Computed values

Compound & Space group & Case & Functional & Result \\
\hline
TaCs₂Br₆ & Fm3̄m & - & r²SCAN & density 4.819 g/cc; nearest-neighbor distance averaged over all atoms 2.853 Å; a 10.85 Å; average Cs-site bond length (12 nearest neighbors) 3.838 Å \\
BiCu₂LaO₂Se₂ & Cmm2 & - & r²SCAN & density 7.771 g/cc; nearest-neighbor distance averaged over all atoms 2.405 Å; a 5.639 Å; unit-cell edge length b 16.92 Å; unit cell dimension c 8.936 Å; average Se-site bond length (4 nearest neighbors) 2.501 Å \\
BaTiRuO6 & P-31c & - & r²SCAN & density 4.782 g/cc; nearest-neighbor distance averaged over all atoms 2.006 Å; a 5.192 Å; unit cell dimension c 11.37 Å \\
CoGdC₂ & Cc & - & GGA-PBEsol & density 8.346 g/cc; nearest-neighbor distance averaged over all atoms 1.817 Å; a 5.178 Å; unit-cell edge length b 5.182 Å; unit cell dimension c 7.250 Å; ∠(a, c) of the conventional cell 100.7 deg \\
In₂PdNi₅ & I4/mmm & - & GGA-PBEsol & density 9.984 g/cc; nearest-neighbor distance averaged over all atoms 2.637 Å; a 5.323 Å; unit cell dimension c 7.389 Å; average Pd-site bond length (12 nearest neighbors) 2.645 Å \\
InGa₂P₃ & P3m1 & - & GGA-PBEsol & density 4.406 g/cc; nearest-neighbor distance averaged over all atoms 2.389 Å; a 3.944 Å; unit cell dimension c 19.43 Å; average In-site bond length (4 nearest neighbors) 2.492 Å \\
NaCa2BiO5 & Immm & - & HSE & density 4.807 g/cc; nearest-neighbor distance averaged over all atoms 2.196 Å; a 4.112 Å; unit-cell edge length b 5.915 Å; unit cell dimension c 11.14 Å; average Na-site bond length (10 nearest neighbors) 3.012 Å \\
MoTiNbS₆ & P3m1 & - & r²SCAN+D3(BJ) & density 4.241 g/cc; nearest-neighbor distance averaged over all atoms 2.433 Å; a 3.276 Å; unit cell dimension c 18.08 Å; average Nb-site bond length (6 nearest neighbors) 2.459 Å \\
ZnCa₄S₅ & R3̄m & - & r²SCAN & density 2.958 g/cc; nearest-neighbor distance averaged over all atoms 2.771 Å; a 3.948 Å; unit cell dimension c 48.17 Å; average S-site bond length (6 nearest neighbors) 2.790 Å \\
Co₂MoTi₃Si₂Ge & Imm2 & - & r²SCAN & density 6.549 g/cc; nearest-neighbor distance averaged over all atoms 2.421 Å; a 6.899 Å; unit-cell edge length b 10.86 Å; unit cell dimension c 6.585 Å \\
MgCu2SnS4 & P-42m & - & HSE & density 3.974 g/cc; nearest-neighbor distance averaged over all atoms 2.360 Å; a 5.537 Å; unit cell dimension c 5.429 Å; average Cu-site bond length (4 nearest neighbors) 2.337 Å \\
C7H4Cl2Se & P21/m & - & r²SCAN+D3(BJ) & density 2.102 g/cc; nearest-neighbor distance averaged over all atoms 1.297 Å; a 3.899 Å; unit-cell edge length b 12.75 Å; unit cell dimension c 7.569 Å; ∠(a, c) of the conventional cell 92.44 deg \\
PtPdTi₆ & Pm3̄ & - & r²SCAN & density 7.650 g/cc; nearest-neighbor distance averaged over all atoms 2.576 Å; a 5.037 Å; average Ti-site bond length (14 nearest neighbors) 2.927 Å \\
Y3ScBi4O12 & Pm & - & HSE & density 7.315 g/cc; nearest-neighbor distance averaged over all atoms 2.132 Å; a 5.874 Å; unit-cell edge length b 8.410 Å; unit cell dimension c 6.169 Å; ∠(a, c) of the conventional cell 93.87 deg \\
MgCdZnHgS4 & Pmm2 & - & GGA-PBEsol & density 4.818 g/cc; nearest-neighbor distance averaged over all atoms 2.435 Å; a 4.001 Å; unit-cell edge length b 4.009 Å; unit cell dimension c 11.41 Å; average S-site bond length (4 nearest neighbors) 2.461 Å \\
TaZrHfSe₆ & Cm & - & r²SCAN+D3(BJ) & density 7.081 g/cc; nearest-neighbor distance averaged over all atoms 2.625 Å; a 13.97 Å; unit-cell edge length b 3.658 Å; unit cell dimension c 8.882 Å; ∠(a, c) of the conventional cell 107.2 deg \\
Bi₂InLa & P6/mmm & - & r²SCAN & density 8.610 g/cc; nearest-neighbor distance averaged over all atoms 3.121 Å; a 14.18 Å; unit cell dimension c 4.467 Å; average In-site bond length (2 nearest neighbors) 2.739 Å \\
CuFeAs₂O₆ & R3 & - & GGA-PBEsol & density 5.231 g/cc; nearest-neighbor distance averaged over all atoms 1.876 Å; a 5.363 Å; unit cell dimension c 13.96 Å; average As-site bond length (6 nearest neighbors) 2.246 Å \\
RuMn₃Cr₄ & Pmmm & - & r²SCAN & density 8.662 g/cc; nearest-neighbor distance averaged over all atoms 2.401 Å; a 2.837 Å; unit-cell edge length b 4.020 Å; unit cell dimension c 7.963 Å; d_avg (Cr site to first-shell neighbours) 2.583 Å \\
selenospinel Rh₂CuSe₄ & - & -0.75% isotropic strain within the (100) plane & r²SCAN & density 7.141 g/cc; nearest-neighbor distance averaged over all atoms 2.413 Å; minimum first-shell distance around Rh 2.481 Å; distance from rhodium to the furthest atom in its first coordination sphere 2.486 Å; out-of-plane strain normal to (100) 0.957 % \\
ZrBaP₂ & R3̄m & - & r²SCAN & density 4.822 g/cc; nearest-neighbor distance averaged over all atoms 2.830 Å; a 3.993 Å; unit cell dimension c 21.74 Å; average Zr-site bond length (6 nearest neighbors) 2.712 Å \\
Zn₂PdIr₂FeTi₂ & P4̄m2 & - & GGA-PBEsol & density 11.89 g/cc; nearest-neighbor distance averaged over all atoms 2.571 Å; a 4.204 Å; unit cell dimension c 6.111 Å; average Zn-site bond length (14 nearest neighbors) 2.771 Å \\
InScSe₃ & P2₁/m & - & GGA-PBEsol & density 5.389 g/cc; nearest-neighbor distance averaged over all atoms 2.663 Å; a 6.531 Å; unit-cell edge length b 3.937 Å; unit cell dimension c 9.794 Å; ∠(a, c) of the conventional cell 103.9 deg \\
AgCl4 & C2/m & - & r²SCAN+D3(BJ) & density 3.012 g/cc; nearest-neighbor distance averaged over all atoms 2.250 Å; a 7.063 Å; unit-cell edge length b 12.99 Å; unit cell dimension c 6.273 Å; ∠(a, c) of the conventional cell 106.9 deg \\